Q: What does DFT (r2SCAN) give for MnNiPtAl in F-43m (remark: elastically unstable)?
A: The calculated density is 10.4 g/cc.

Q: What does DFT (r2SCAN) give for Co<sub>2</sub>FeSe<sub>4</sub> in C2/m?
A: The calculated density is 6.67 g/cc.

Task: estimate the r²SCAN+U result for Eu<sub>4</sub>NiRe<sub>2</sub>O<sub>12</sub> in R3m.
Answer: calculated density 8.65 g/cc

Q: What does DFT (r2SCAN) give for Nb<sub>4</sub>VMn<sub>5</sub> in P4/mmm?
A: The calculated density is 8.08 g/cc.

Task: estimate the r²SCAN+rVV10 result for Cs<sub>2</sub>TlCl<sub>5</sub> in Pnma.
Answer: calculated density 4.20 g/cc

Task: estimate the DFT (r2SCAN) result for Ca<sub>3</sub>Ga<sub>8</sub> in Immm.
Answer: calculated density 4.81 g/cc

Q: What does r²SCAN+U give for VO<sub>2</sub> (vanadium dioxide) in Imm2?
A: The calculated density is 4.09 g/cc.
In experiments on VO2 (P21/c), the density is 4.65 g/cm³ (specific gravity).

Q: What does r²SCAN+rVV10 give for BiAlSe3 in Ama2 (remark: elastically unstable)?
A: The calculated density is 5.38 g/cc.

Q: What does DFT (r2SCAN) give for KLiRuF<sub>6</sub> in P312?
A: The calculated density is 3.17 g/cc.

Task: estimate the r²SCAN+U result for Ba<sub>5</sub>V<sub>5</sub>O<sub>14</sub> in P1.
Answer: calculated density 5.71 g/cc

Q: What does DFT (r2SCAN) give for ordered BaZr<sub>0.125</sub>Ti<sub>0.875</sub>O<sub>3</sub> in I4mm?
A: The calculated density is 6.01 g/cc.

Task: estimate the DFT (r2SCAN) result for BaPdGaGe2 in I-4m2.
Answer: calculated density 7.03 g/cc

Task: estimate the DFT (r2SCAN) result for LaY<sub>2</sub>Si<sub>6</sub> in P6/mmm (remark: elastically unstable).
Answer: calculated density 4.49 g/cc

Q: What does DFT (r2SCAN) give for Sr3LaZnRuO8 in Amm2?
A: The calculated density is 5.97 g/cc.

Q: What does DFT (r2SCAN) give for Ti2Fe2RuIrAl2 in P-4m2?
A: The calculated density is 8.71 g/cc.

Task: estimate the DFT (r2SCAN) result for Mg<sub>2</sub>Ir<sub>2</sub>Zn in P4/mbm.
Answer: calculated density 10 g/cc